| Compound | Space group | Case | Theory | d_min(H-Nb) [angstrom] | H offset from the closest perfect-lattice N position (a vacancy) [angstrom] |
|---|---|---|---|---|---|
| trigonal niobium subnitride (Nb2N) | #162 | bound H–vacancy pair, with the vacancy on the N site,, lowest in energy of the symmetry-distinct N sites, H–Nb coordination number 6 | r2SCAN | 2.17 | 0.00 |